{"formula": "BP", "sg": "F-43m", "case": "perfect screw dislocation, Burgers vector 1/2⟨110⟩, line along ⟨110⟩, core structure: glide set, reconstructed with a double period, dipole array with cores 16 Å apart", "xc": "DFT (r2SCAN)", "remark": "this method missed its lab check; the lowest core is split in two, so its energy depends on the cell", "core energy above that of the lowest structure in r2SCAN [eV/Å]": 0.095}
{"formula": "bulk BaF2", "sg": "Fm-3m", "case": "etch reaction BaF2(s) + HI(g) → BaFI(g) + HF(g)", "xc": "rev-vdW-DF2//r2SCAN+rVV10", "remark": "only r2SCAN+rVV10 has a lab check's verdict", "overall reaction energy per atom removed [eV]": 3.39}
{"formula": "solution-phase reaction H2O + GeHF2(SiH3) → H2 + GeF2(OH)(SiH3) (solvent: water)", "case": "1 mol dm⁻³ in pure water, undissociated forms, no explicit solvent", "xc": "LC-ωPBE-D3(BJ)/SMD//B3LYP-D4", "remark": "checked against only a few measurements", "Gibbs energy of reaction at 25 °C [kJ/mol]": -19.9}
{"formula": "amorphous oxide with a metal composition of In:Ga:Zn = 1:3:6", "case": "In atom (neighbours O at 2.11, 2.11, 2.12, 2.20 and 2.24 Å; nearest metal Zn at 3.10 Å; 8.13 Å from the defect) at an O vacancy (charge +1; the missing O was bonded to 1 In and 2 Zn; nearest metals In at 2.0 Å, Zn at 2.5 Å, Zn at 2.9 Å, Zn at 2.9 Å and Zn at 3.0 Å)", "xc": "DFT (r2SCAN)", "remark": "not checked against measurements; a learned potential made the glass; it may ionize in a larger cell; this method's Ga and In couplings were 30 to 70% too small in two measured radicals; the isotropic part lacks core polarization; this form is never the stable one in HSE06", "isotropic ¹¹⁵In hyperfine coupling [MHz]": 45.9, "principal ¹¹⁵In hyperfine value (smallest in size) [MHz]": 45.5, "principal ¹¹⁵In hyperfine value (middle in size) [MHz]": 45.7, "principal ¹¹⁵In hyperfine value (largest in size) [MHz]": 46.5}
{"formula": "gas-phase reaction Si(OCH3)3(CH2CH2CH3) + SiH(NH2)3 → SiH(OCH3)2(CH2CH2CH3) + Si(NH2)3(OCH3)", "case": "second reactant: a molecular model of a hydride on nitride; surface modeled: silicon nitride", "xc": "PW6B95-D3(BJ) on a saddle from the learned potential OrbMol-v2", "remark": "not checked against measurements; DFT didn't confirm this saddle", "transition-state electronic energy relative to the separated reactants (singlet path) [kJ/mol]": 60.0}
{"formula": "otherwise H-passivated 4H-SiC(000-1) surface with bilayer-high steps", "case": "reaction H2(g) + Cl* → H* + HCl(g) (exchange with a surface group; the two bonds swap partners) at a surface Si atom at a step's edge, co-adsorbed H on an adjacent Si, slab supercell with 2.62 nm² surface area per side", "xc": "r2SCAN+rVV10", "zero-point correction to the activation barrier (from the adsorbed state) [eV]": 0.02, "zero-point correction to the transition-state energy (relative to the separated reactants) [eV]": 0.09, "zero-point correction to the adsorption energy before reaction [eV]": 0.06, "zero-point correction to the reaction energy (from the separated reactants to the separated products) [eV]": 0.10}
{"formula": "gas-phase dissociation ZnCl2(NHMe2) → ZnCl(NHMe2) + Cl", "xc": "ωB97M-V//ωB97X-D3(BJ)", "remark": "not checked against measurements", "bond dissociation energy at 0 K [eV]": 4.69}
{"formula": "CH3CH2CH3 adsorbed on Co(0001)", "xc": "optB88-vdW//rev-vdW-DF2", "remark": "the same calculation in rev-vdW-DF2 missed its lab check", "adsorption energy (negative if bound) [eV]": -0.42, "formation energy (against CH4(g) and H2(g)) [eV]": 0.91}
{"formula": "amorphous SiO2", "case": "one NO molecule, at one cell's lowest site, centred 3.02 Å from the nearest atom of the undisturbed glass, closest contact N to O 2.86 Å", "xc": "r2SCAN on r2SCAN+rVV10 geometries", "remark": "not checked against measurements; a learned potential made the glass; the search can miss sites where the gas takes an electron or reacts", "solution energy (from the free gas, negative if bound) [eV]": -0.12}
{"formula": "the gas-phase dissociative electron attachment e⁻ + AsMe2(NHMe) → AsMe(NHMe) + CH3⁻", "xc": "B2GP-PLYP-D3(BJ)//ωB97X-D3(BJ)", "remark": "not checked against measurements", "thermochemical threshold energy at 0 K [eV]": 2.57}
{"formula": "a-InGaZnO4 with 6.9 OH/nm²", "case": "reaction O-Ta(NtBu)(NEt2)2* + H2O → O-Ta(NtBu)(NEt2)(OH)* + HNEt2 (co-reactant's ligand exchange; following O-H* + Ta(NtBu)(NEt2)3 → O-Ta(NtBu)(NEt2)2* + HNEt2; the grafted Ta is bonded to two O of the surface), slab model with a 1.16 nm² lateral cell", "xc": "ωB97M-V//r2SCAN+rVV10", "remark": "r2SCAN+rVV10 missed its lab check on barriers; a higher saddle may lie on the way; one patch of a glass that a learned potential made; the reference surface relaxed to a lower form", "activation barrier (from the adsorbed state) [eV]": 0.88, "transition-state energy (relative to the separated reactants) [eV]": -0.04, "reverse barrier (from the adsorbed products) [eV]": 0.81}
{"formula": "hydroxylated monoclinic ZrO2(-111), with 4.5 bridging OH per nm²", "case": "reaction O-H* + Ru(EtCp)2 → O-Ru(EtCp)* + EtCpH (Ru(EtCp)2 = bis(ethylcyclopentadienyl)ruthenium) at a full inhibitor layer of butanethiol (bound by BuSH + OH* → C4H9S* + H2O; 3.0 per nm²), less one molecule per cell,, 1.33 nm² cell", "xc": "HSE06-D3(BJ)//r2SCAN+rVV10", "remark": "not checked against measurements; from a constrained structure, not a true saddle", "transition-state energy (relative to the separated reactants) [eV]": 1.55, "activation barrier (from the adsorbed state) [eV]": 2.86, "shift of the transition-state energy by the inhibitor (inhibited less uninhibited surface, each at its best site) [eV]": 0.77}
{"formula": "polar orthorhombic (Pca21) Hf0.5Zr0.5O2 with La on 6.25% of the cation sites and F on 3.12% of the anion sites", "case": "at zero stress, single quasirandom Hf15Zr15La2O62F2 supercell without domain walls, tensor axes: 1 long axis, 3 along P (P = 0 in fluorite)", "xc": "hybrid DFT (HSE06)", "remark": "not checked against measurements", "piezoelectric constant d33 [pm/V]": -1.8, "piezoelectric constant d31 [pm/V]": -5.5, "piezoelectric constant d32 [pm/V]": -1.3, "piezoelectric constant d15 [pm/V]": -4.9, "piezoelectric constant d24 [pm/V]": 7.1, "piezoelectric constant d33,f of a clamped film (along c) [pm/V]": -3.62}
{"formula": "β-Si3N4(10-10) with 4.5 NH2 and 4.5 NH per nm²", "case": "etch step (*N)3Si(NH2) + HF(g) + HF(g) → (*N)2SiF(NH2) + *NH + HF(g) (HF breaking the Si-N back bond, with a second HF as the proton's relay), 1.32 nm² cell", "xc": "RPBE//r2SCAN+rVV10", "remark": "r2SCAN+rVV10 missed its lab check on barriers; a higher saddle may lie on the way; a lower path may exist; the saddle covers only a later part of the step", "transition-state energy (relative to the separated reactants) [eV]": 0.72}
{"formula": "Ge", "case": "substitutional oxygen dopant, defect charge -2, off-center O resembling an interstitial next to a vacancy, scattering by free carriers excluded, 1e20 defects per cm³", "xc": "PBEsol (partly with r2SCAN force constants) + T-matrix and Boltzmann transport", "remark": "the same calculation in r2SCAN missed its lab check on dopants that give free carriers; rough, as its electronic state depends on the k-points; the host's gap nearly or wholly closes in this functional; rough, as it relaxed to another structure than r2SCAN's; that move may be an artifact of one k-point; rough, as its distortion may be an artifact of one k-point", "lattice thermal conductivity at 300 K (with only the defect's mass change) [W/(m K)]": 44.5, "lattice thermal conductivity at 300 K (with only the defect's force-constant change) [W/(m K)]": 16.5}
{"formula": "the gas-phase dissociative electron attachment e⁻ + BCl(OiPr) → B(OiPr) + Cl⁻", "xc": "B2GP-PLYP-D3(BJ)//ωB97X-D3(BJ)", "remark": "not checked against measurements", "thermochemical threshold energy at 0 K [eV]": -0.34}
{"formula": "Al0.67Sc0.33N in the flat-layer P6_3/mmc-type hexagonal structure (planarity imposed), 16.7% of cation sites occupied by B", "case": "pinned to the wurtzite polymorph's (0001) surface mesh, biaxial in-plane strain of -1%, cation disorder from a single Al24Sc16B8N48 SQS", "xc": "r2SCAN+rVV10", "effective coordination number of N": 2.4, "mean bond length of N [Å]": 1.715}
{"formula": "amorphous WO3 with 4.1 OH/nm² (model of the native oxide on W)", "case": "reaction O-H* + MoO2Cl2 → O-MoO2Cl* + HCl, 1.46 nm² surface unit cell, gas-phase pressure of 10 Pa", "xc": "transition-state theory on r2SCAN+rVV10", "remark": "this method missed its lab check on sticking probabilities; a lower path may exist; one patch of a glass that a learned potential made; other bonds change too", "log10 of the net rate per site in s⁻¹, ignoring competing reactions (150 °C)": 2.6, "log10 of the net rate per site in s⁻¹, ignoring competing reactions (250 °C)": 1.9, "log10 of the net rate per site in s⁻¹, ignoring competing reactions (350 °C)": 1.5, "log10 of the net rate per site in s⁻¹, ignoring competing reactions (450 °C)": 1.2}
{"formula": "Sn substituting for Ti at the 180° domain wall on (100) in tetragonal PbTiO3", "case": "epitaxially strained to SrTiO3 (a and b fixed), charge state q = 0, defect at fractional coordinates (0.5, 0.5, 0.5) of the non-polar parent cell, one defect per 65 Å² of wall, planar wall motion", "xc": "r2SCAN on r2SCAN+rVV10 geometries", "remark": "not checked against measurements", "barrier for the wall to step through the defect (easier direction) [eV]": 0.201, "barrier for the wall to step through the defect (harder direction) [eV]": 0.201, "highest overall climb for the wall to pass the defect (easier direction) [eV]": 0.449, "highest overall climb for the wall to pass the defect (harder direction) [eV]": 0.450, "barrier for the same area of wall without the defect [eV]": 0.331}
{"formula": "decomposition of SiH2F* into SiH2* and F* over Si/Ti-terminated TiSi2(131) in the C54 phase (lattice constants ordered a < b < c)", "xc": "harmonic transition-state theory on r2SCAN+rVV10//rev-vdW-DF2", "remark": "the same calculation in rev-vdW-DF2 missed its lab check on barriers", "log10 of the forward rate constant in s⁻¹ (200 °C)": 11.9, "log10 of the forward rate constant in s⁻¹ (300 °C)": 12.0, "log10 of the forward rate constant in s⁻¹ (400 °C)": 12.2, "log10 of the backward rate constant in s⁻¹ (300 °C, per site at unit coverages)": 6.5}
{"formula": "amorphous Al2O3 with 7.2 OH per nm²", "case": "reaction O-H* + AlMe3 → O-AlMe2* + CH4 (AlMe3 = trimethylaluminium) at a full inhibitor layer of (dimethylamino)trimethylsilane (bound by SiMe3(NMe2) + H* → SiC3H9* + C2H7N; 2.7 per nm²), less one molecule per cell,, 1.11 nm² cell", "xc": "r2SCAN+rVV10", "remark": "not checked against measurements; one patch of a glass that a learned potential made; the slab has a lower form", "transition-state energy (relative to the separated reactants) [eV]": -1.63, "activation barrier (from the adsorbed state) [eV]": 0.17, "shift of the transition-state energy by the inhibitor (inhibited less uninhibited surface, each at its best site) [eV]": -0.10, "reaction energy (from the separated reactants to the adsorbed products) [eV]": -3.66, "reaction energy (from the separated reactants to the separated products) [eV]": -3.42}
{"formula": "amorphous oxide with a metal composition of In:Ga:Zn = 1:1:4", "case": "O atom (neighbours Ga at 1.86 Å (which has 4 O), Zn at 1.94 Å (4 O), In at 2.21 Å (5 O); 2.61 Å from the defect) at an O vacancy (charge +2; the missing O was bonded to 2 In and 2 Zn; nearest metals Zn at 2.4 Å, In at 2.4 Å, In at 2.4 Å, Zn at 2.9 Å and Zn at 3.4 Å), broadened by 1 eV, energy scale aligned to the experimental peak of ZnO", "xc": "r2SCAN with half a core hole", "remark": "such values missed their lab check; a learned potential made the glass", "onset of the O K-edge absorption (where the cross-section reaches 0.25 Mb) [eV]": 531.74, "centroid of the O K-edge absorption (over 528 to 548 eV) [eV]": 538.31, "peak energy of the O K-edge absorption (1st of 2 peaks) [eV]": 535.0, "peak energy of the O K-edge absorption (2nd of 2 peaks) [eV]": 542.4}
{"formula": "polar orthorhombic HfO2 whose cation sites are 6.25% Al and 6.25% Sc, with 3.12% of the O sites vacant to compensate", "case": "fully relaxed Hf28Al2Sc2O62 supercell, one special quasi-random structure", "xc": "DFT (LDA)", "remark": "the polar phase is strongly distorted", "mean static permittivity (at fixed strain)": 26.9, "static permittivity along the long axis a (at fixed strain)": 19.8, "static permittivity along b (at fixed strain)": 26.0, "static permittivity along the polar axis c (at fixed strain)": 34.9}
{"formula": "reaction Ir(MeCp)(cod)* → Ir(MeCp)* + cod* on Ir(111)", "case": "cod: 1,5-cyclooctadiene", "xc": "r2SCAN+rVV10//rev-vdW-DF2", "remark": "the same calculation in rev-vdW-DF2 missed its lab check; DFT didn't follow the whole path", "activation barrier from the adsorbed reactant [eV]": 1.67, "energy of the transition state relative to the gas-phase reactant [eV]": 0.03}
{"formula": "an O vacancy in a stack of monoclinic HfO2(010) between TiN(001) electrodes with 7.5 more O per nm²", "case": "4.1 Å from the electrode's outer plane at interface 1, in the monoclinic HfO2, at a site bonded to 3 Hf, 9.4×10¹³ per cm²", "xc": "LAK", "remark": "one site in one model; the defect moves or rebonds away from this site; includes another atom's leaving its site; only metastable here", "number of Bader electrons that the electrode gains from the defect": 1.04}
{"formula": "non-crystalline HfO2 layer over a non-crystalline In2O3 underlayer", "case": "O atom (bonded to 4 In at 2.07 to 2.23 Å; 6.7 Å into the amorphous In2O3 from the interface) in a stack", "xc": "r2SCAN ΔSCF on HSE06 geometries", "remark": "atoms' shifts narrowly missed their lab check; one small model of the interface", "core-level O 1s binding-energy shift (relative to the mean line inside the amorphous In2O3) [eV]": 0.31}
{"formula": "gas-phase reaction SiMe3(NEtMe) → SiMe3 + NEtMe", "xc": "a collision-limit estimate on PBE0-D3(BJ)", "remark": "not checked against measurements", "log10 of an upper bound on the high-pressure rate constant in s⁻¹ (200 °C)": -21.2, "log10 of an upper bound on the high-pressure rate constant in s⁻¹ (300 °C)": -14.0, "log10 of an upper bound on the high-pressure rate constant in s⁻¹ (400 °C)": -9.1}
{"formula": "second transition state in the aqueous cleavage of the Ge-O bond of Ge(OH)3-OSiH3 (a cluster model of SiGe's oxide) by NH3", "case": "3 further explicit waters, etchant at 1 mol/L, associative path; at this point: Ge-O forms", "xc": "ωB97M-V/SMD//B3LYP-D4", "Ge-O Wiberg bond order (bond to the leaving group)": 0.64, "intrinsic atomic orbital charge on the central Ge [e]": 1.69, "intrinsic atomic orbital charge on the leaving O [e]": -1.00, "Ge-O Wiberg bond order (forming bond)": 0.09}
{"formula": "gaseous SnMe3(SiCl3)", "case": "name: trimethyl(trichlorosilyl)tin", "xc": "binary-encounter-Bethe (BEB) theory on Hartree-Fock orbitals with an ωB97M-V threshold", "remark": "not checked against measurements", "total electron-impact ionization cross section at 70 eV [Å²]": 24.1, "total electron-impact ionization cross section at 100 eV [Å²]": 23.0, "total electron-impact ionization cross section at 200 eV [Å²]": 17.7, "total electron-impact ionization cross section at 500 eV [Å²]": 10.1, "total electron-impact ionization cross section at 1000 eV [Å²]": 6.06}
{"formula": "reaction MoF* + H* → Mo* + HF* on Mo/N-terminated β-Mo2N(001)", "xc": "harmonic transition-state theory on RPBE//rev-vdW-DF2", "remark": "the saddle is only one stage's, and another may be higher; DFT didn't follow the whole path", "log10 of the forward rate constant in s⁻¹ (200 °C, per site at unit coverages)": -11.4, "log10 of the forward rate constant in s⁻¹ (300 °C, per site at unit coverages)": -7.0, "log10 of the forward rate constant in s⁻¹ (400 °C, per site at unit coverages)": -4.0, "log10 of the backward rate constant in s⁻¹ (300 °C, per site at unit coverages)": 12.4}
{"formula": "the first transition state in the aqueous cleavage of the Zn-O bond of Zn(OH)(H2O)2-OZn(OH)(H2O)2 (a cluster model of an oxide of In, Ga, Zn or Sn, such as IGZO or ITO) by HF with H3O⁺", "case": "3 further explicit waters, etchant at 1 mol/L, its parts already together, a path on which the metal first binds the new group; at this point: Zn-F forms", "xc": "ωB97M-V/SMD//B3LYP-D4", "Zn-O Wiberg bond order (bond to the leaving group)": 0.20, "intrinsic atomic orbital charge on the central Zn [e]": 1.56, "intrinsic atomic orbital charge on the leaving O [e]": -1.16, "Zn-F Wiberg bond order (forming bond)": 0.04}
{"formula": "gas-phase dissociative ionization e⁻ + TaCl2(OMe) → TaCl2⁺ + OCH3 + 2 e⁻", "xc": "CCSD(T)//ωB97X-D3(BJ)", "remark": "not checked against measurements", "thermochemical threshold energy at 0 K [eV]": 12.96}